orthorhombic CrCoIr2 in Pmmn / DFT (r2SCAN) / d_NN(Co–Ir): 2.59 angstrom / d_NN(Cr–Ir): 2.60 angstrom
rhombohedral BaSrS2 in R-3m / GW (G₀W₀@r2SCAN) / calculated min. direct gap: 4.32 eV / VBM quasiparticle weight Z: 0.77 / spectral weight of the quasiparticle peak at the CBM: 0.82 / calculated energy gap including spin-orbit interaction: 3.96 eV / calculated direct band gap with SOC: 4.27 eV
tetragonal YCuAuSi2 in I-4m2 / DFT (r2SCAN) / Drude plasma frequency: 4.66 eV / Fermi velocity v_F (rms): 8.48 ×10⁵ m/s / figure of merit ρ_0λ: 19.7 ×10⁻¹⁶ Ω m² / lowest free-carrier plasma energy: 4.31 eV / ω_p,max: 4.83 eV / ρλ product along the best axis: 19.5 ×10⁻¹⁶ Ω m²
Sr3PdAs2 in Pnma / r2SCAN+rVV10 / number of 4d electrons per palladium atom in filled states: 9.6 / DOS-weighted average of E − E_VBM over occupied Pd 4d states: -2.81 eV / number of 4s electrons per arsenic atom in filled states: 1.8 / DOS-weighted average of E − E_VBM over occupied As 4s states: -10.30 eV / number of 4p electrons per arsenic atom in filled states: 4.7 / DOS-weighted average of E − E_VBM over occupied As 4p states: -2.16 eV
triclinic C24H32Br2N4O6 in P-1 / r2SCAN+rVV10 / d_NN(H–O): 1.02 angstrom / d_NN(H–N): 1.03 angstrom / d_NN(C–H): 1.08 angstrom / d_NN(C–O): 1.22 angstrom / d_NN(C–N): 1.33 angstrom / NN C–C separation: 1.38 angstrom
PdSe6Br2 in P-1 / DFT (r2SCAN) / band gap E_g neglecting spin-orbit coupling (r2SCAN): 0.95 eV
cubic V3Co20B6 in Fm-3m / DFT (r2SCAN) / elastic constant C11: 378 GPa / elastic constant C12: 170 GPa / elastic constant C44: 126 GPa
AgAu2Sn3 in Pnma / DFT (r2SCAN) / formation enthalpy: -0.04 eV/atom
Pd8CuAs2 in Cm / DFT (r2SCAN) / mean Pd Bader volume: 15.8 Å3 / mean Cu Bader volume: 12.2 Å3 / mean As Bader volume: 14.0 Å3
cubic Ca6RuO8 in Fm-3m / DFT (r2SCAN) / electron DOS mass m_de: 16 m0 / effective conduction band density of states (300 K): 1.6e+21 per cm³ / separation between the lowest conduction band and the next one of the same spin: 0.00 eV / m_h*: 3.3 m0 / hole DOS effective mass: 4.3 m0 / VB effective density of states at room temperature: 2.2e+20 per cm³
orthorhombic ScTeCl in Pmmn / r2SCAN+rVV10 shifted to the HSE06 gap / refractive index n (λ → ∞): 2.65 / ε_∞: 7.03 / real refractive index (589 nm): 2.99 / birefringence Δn at long wavelengths: 0.556 / birefringence at 589 nm: 0.716 / direct optical absorption onset E_onset at 1 μm⁻¹: 1.66 eV
Au3Zn2 in Fdd2 / DFT (r2SCAN) / D(E_F): 0.22 per eV per atom